{"formula": "glassy La2Si2O7", "case": "one Kr atom, at the bottleneck of one simulation cell, centered 1.75 Å from the nearest atom of the unperturbed glass, shortest guest–host contact Kr···O 2.71 Å", "xc": "r2SCAN+rVV10", "remark": "not checked against measurements; a learned potential made the glass; bonds of the glass change; what the saddle joins is unconfirmed; one of the path's saddles is unconfirmed, so the barrier may be too low; a lower path may be missing", "gas permeation barrier, taken as the maximum insertion energy along the easiest path through the glass with respect to the free gas [eV]": 3.33, "activation energy for diffusion, from the most stable site to the top of the easiest path through the glass [eV]": 2.76, "zero-point vibrational energy correction to the permeation barrier height [eV]": 0.02}
{"formula": "glassy SnO2", "case": "one Ne atom", "xc": "PBE0-D3(BJ) on r2SCAN+rVV10 geometries", "remark": "not checked against measurements; a learned potential made the glass", "5-cell median of the bottleneck energy on the easiest permeation path through the glass, relative to the permeant in vacuum [eV]": 2.82, "energy barrier for diffusion along the easiest path through the glass (highest point minus lowest-energy site, median of 5 supercells) [eV]": 2.23}
{"formula": "glassy As2Se3", "case": "one H2O molecule, at the bottleneck of one simulation cell, centered 2.18 Å from the nearest atom of the unperturbed glass, shortest guest–host contact H···Se 2.28 Å", "xc": "r2SCAN+rVV10", "remark": "not checked against measurements; a learned potential made the glass", "gas permeation barrier, taken as the maximum insertion energy along the easiest path through the glass with respect to the free gas [eV]": -0.04, "activation energy for diffusion, from the most stable site to the top of the easiest path through the glass [eV]": 0.58, "zero-point vibrational energy correction to the permeation barrier height [eV]": 0.06}
{"formula": "borosilicate glass with an atomic ratio B:Si = 4:15 (modeled as Si30B8O72)", "case": "one H2O molecule, at one cell's bottleneck, in a ring of 6 Si, 4 B and 10 O atoms, centred 1.55 Å from the nearest atom of the undisturbed glass, closest contact H to O 1.86 Å", "xc": "r2SCAN+rVV10", "remark": "not checked against measurements; the glass is a bond-switching model; a lower path may be missing", "gas permeation barrier, taken as the maximum insertion energy along the easiest path through the glass with respect to the free gas [eV]": 0.10, "activation energy for diffusion, from the most stable site to the top of the easiest path through the glass [eV]": 0.95, "zero-point vibrational energy correction to the permeation barrier height [eV]": 0.09}
{"formula": "amorphous HfAl2O5", "case": "one Ne atom", "xc": "PBE0-D3(BJ) on r2SCAN+rVV10 geometries", "remark": "not checked against measurements; a learned potential made the glass; in some cells the top is approximate, as no saddle converged, or what the saddle joins is unconfirmed, or the barrier is only a lower bound for its path", "5-cell median of the bottleneck energy on the easiest permeation path through the glass, relative to the permeant in vacuum [eV]": 3.07, "energy barrier for diffusion along the easiest path through the glass (highest point minus lowest-energy site, median of 5 supercells) [eV]": 2.42}
{"formula": "SiOCN (amorphous, 11 at% H, model formula Si40O40N18C10H14)", "case": "one NO molecule, at one cell's bottleneck, in a ring of 8 Si, 2 C, 1 N and 5 O atoms, centred 1.96 Å from the nearest atom of the undisturbed glass, closest contact N to H 2.33 Å", "xc": "r2SCAN on r2SCAN+rVV10 geometries", "remark": "not checked against measurements; the glass is a bond-switching model; the search can miss sites where the gas takes an electron or reacts", "gas permeation barrier, taken as the maximum insertion energy along the easiest path through the glass with respect to the free gas [eV]": 1.01, "activation energy for diffusion, from the most stable site to the top of the easiest path through the glass [eV]": 1.18}
{"formula": "bond-switching model of amorphous SiO2 at normal density", "case": "one HF molecule, at one cell's bottleneck, in a ring of 7 Si and 7 O atoms, centred 2.41 Å from the nearest atom of the undisturbed glass, closest contact H to O 1.66 Å", "xc": "rev-vdW-DF2 on r2SCAN+rVV10 geometries", "remark": "not checked against measurements; the glass is a bond-switching model", "gas permeation barrier, taken as the maximum insertion energy along the easiest path through the glass with respect to the free gas [eV]": -0.09, "activation energy for diffusion, from the most stable site to the top of the easiest path through the glass [eV]": 0.33}
{"formula": "glassy TiSi2O6", "case": "one NH3 molecule, at one cell's bottleneck, in a ring of 3 Ti, 3 Si and 6 O atoms, centred 1.84 Å from the nearest atom of the undisturbed glass, closest contact H to O 2.00 Å", "xc": "PBE0-D3(BJ) on r2SCAN+rVV10 geometries", "remark": "not checked against measurements; a learned potential made the glass", "gas permeation barrier, taken as the maximum insertion energy along the easiest path through the glass with respect to the free gas [eV]": 0.32, "activation energy for diffusion, from the most stable site to the top of the easiest path through the glass [eV]": 1.36}
{"formula": "glassy Zr2Al2O7", "case": "one Kr atom", "xc": "rev-vdW-DF2 on r2SCAN+rVV10 geometries", "remark": "not checked against measurements; a learned potential made the glass; in some cells the gas only turns or shifts at the saddle, or a lower path may be missing, or what the saddle joins is unconfirmed, or the barrier is only a lower bound for its path", "5-cell median of the bottleneck energy on the easiest permeation path through the glass, relative to the permeant in vacuum [eV]": 6.34, "energy barrier for diffusion along the easiest path through the glass (highest point minus lowest-energy site, median of 5 supercells) [eV]": 4.16}
{"formula": "B/P co-doped amorphous silica (3 B and 2 P per 14 Si, Si28B6P4O75 supercell)", "case": "one triplet O2 molecule, at one cell's bottleneck, in a ring of 5 Si, 3 B, 2 P and 10 O atoms, centred 2.05 Å from the nearest atom of the undisturbed glass, closest contact O to B 2.48 Å", "xc": "PBE0-D3(BJ) on r2SCAN+rVV10 geometries", "remark": "not checked against measurements; the glass is a bond-switching model; the search can miss sites where the gas takes an electron or reacts", "gas permeation barrier, taken as the maximum insertion energy along the easiest path through the glass with respect to the free gas [eV]": 0.88, "activation energy for diffusion, from the most stable site to the top of the easiest path through the glass [eV]": 1.04}
{"formula": "glassy GeO2", "case": "one triplet O2 molecule", "xc": "r2SCAN on r2SCAN+rVV10 geometries", "remark": "not checked against measurements; a learned potential made the glass; the search can miss sites where the gas takes an electron or reacts; in some cells the barrier is only a lower bound for its path", "5-cell median of the bottleneck energy on the easiest permeation path through the glass, relative to the permeant in vacuum [eV]": 0.66, "energy barrier for diffusion along the easiest path through the glass (highest point minus lowest-energy site, median of 5 supercells) [eV]": 0.75}
{"formula": "glassy Ta2O5", "case": "one Ne atom, at one cell's bottleneck, in a ring of 5 Ta and 5 O atoms, centred 1.49 Å from the nearest atom of the undisturbed glass, closest contact Ne to O 2.24 Å", "xc": "r2SCAN+rVV10", "remark": "not checked against measurements; a learned potential made the glass; bonds of the glass change; the barrier is only a lower bound for its path; the top is approximate, as no saddle converged", "gas permeation barrier, taken as the maximum insertion energy along the easiest path through the glass with respect to the free gas [eV]": 1.59, "activation energy for diffusion, from the most stable site to the top of the easiest path through the glass [eV]": 1.79, "zero-point vibrational energy correction to the permeation barrier height [eV]": 0.04}
{"formula": "fluorinated silica glass (SiOF) at 7 at.% F (simulated as Si36F8O68)", "case": "one HCl molecule, at one cell's bottleneck, in a ring of 10 Si and 10 O atoms, centred 1.74 Å from the nearest atom of the undisturbed glass, closest contact H to O 1.82 Å", "xc": "r2SCAN+rVV10", "remark": "not checked against measurements; the glass is a bond-switching model", "gas permeation barrier, taken as the maximum insertion energy along the easiest path through the glass with respect to the free gas [eV]": 1.00, "activation energy for diffusion, from the most stable site to the top of the easiest path through the glass [eV]": 1.41, "zero-point vibrational energy correction to the permeation barrier height [eV]": 0.07}
{"formula": "non-crystalline SiOₓ of composition x = 1.5 (Si44O66 cell)", "case": "one HF molecule, at one cell's bottleneck, in a ring of 14 Si and 12 O atoms, centred 3.04 Å from the nearest atom of the undisturbed glass, closest contact H to O 2.68 Å", "xc": "r2SCAN+rVV10", "remark": "not checked against measurements; the glass is a bond-switching model; a lower path may be missing", "gas permeation barrier, taken as the maximum insertion energy along the easiest path through the glass with respect to the free gas [eV]": -0.30, "activation energy for diffusion, from the most stable site to the top of the easiest path through the glass [eV]": 0.29, "zero-point vibrational energy correction to the permeation barrier height [eV]": 0.02}
{"formula": "glassy Nb2O5", "case": "one triplet O2 molecule, at one cell's bottleneck, in a ring of 6 Nb and 6 O atoms, centred 2.33 Å from the nearest atom of the undisturbed glass, closest contact O to O 2.57 Å", "xc": "rev-vdW-DF2 on r2SCAN+rVV10 geometries", "remark": "not checked against measurements; a learned potential made the glass; bonds of the glass change; the search can miss sites where the gas takes an electron or reacts", "gas permeation barrier, taken as the maximum insertion energy along the easiest path through the glass with respect to the free gas [eV]": 0.56, "activation energy for diffusion, from the most stable site to the top of the easiest path through the glass [eV]": 0.85}
{"formula": "glassy Na2Si2O5", "case": "one Ar atom, at one cell's bottleneck, in a ring of 2 Na, 5 Si and 7 O atoms, centred 1.3 Å from the nearest atom of the undisturbed glass, closest contact Ar to O 2.60 Å", "xc": "r2SCAN on r2SCAN+rVV10 geometries", "remark": "not checked against measurements; a learned potential made the glass; bonds of the glass change", "gas permeation barrier, taken as the maximum insertion energy along the easiest path through the glass with respect to the free gas [eV]": 1.68, "activation energy for diffusion, from the most stable site to the top of the easiest path through the glass [eV]": 1.37}
{"formula": "amorphous SiBCN with 8% H (modelled as Si28B24N54C8H10)", "case": "one NO molecule, at one cell's bottleneck, in a ring of 2 Si, 5 B, 2 C and 5 N atoms, centred 1.23 Å from the nearest atom of the undisturbed glass, closest contact O to H 1.81 Å", "xc": "r2SCAN on r2SCAN+rVV10 geometries", "remark": "not checked against measurements; the glass is a bond-switching model; the search can miss sites where the gas takes an electron or reacts; for the intact gas, which may also react with the glass", "gas permeation barrier, taken as the maximum insertion energy along the easiest path through the glass with respect to the free gas [eV]": 1.67, "activation energy for diffusion, from the most stable site to the top of the easiest path through the glass [eV]": 1.83}
{"formula": "hydrogenated amorphous silicon carbonitride (SiCN:H) with 21% H (modelled as Si46N32C26H28)", "case": "one Kr atom, at one cell's bottleneck, in a ring of 10 Si, 7 C and 3 N atoms, centred 1.73 Å from the nearest atom of the undisturbed glass, closest contact Kr to H 2.34 Å", "xc": "r2SCAN+rVV10", "remark": "not checked against measurements; the glass is a bond-switching model", "gas permeation barrier, taken as the maximum insertion energy along the easiest path through the glass with respect to the free gas [eV]": 1.13, "zero-point vibrational energy correction to the permeation barrier height [eV]": 0.01}
{"formula": "amorphous LaAlO3", "case": "one Ne atom, at one cell's bottleneck, in a ring of 2 Al, 2 La and 4 O atoms, centred 1.82 Å from the nearest atom of the undisturbed glass, closest contact Ne to O 2.22 Å", "xc": "rev-vdW-DF2 on r2SCAN+rVV10 geometries", "remark": "not checked against measurements; a learned potential made the glass", "gas permeation barrier, taken as the maximum insertion energy along the easiest path through the glass with respect to the free gas [eV]": 1.84, "activation energy for diffusion, from the most stable site to the top of the easiest path through the glass [eV]": 1.57}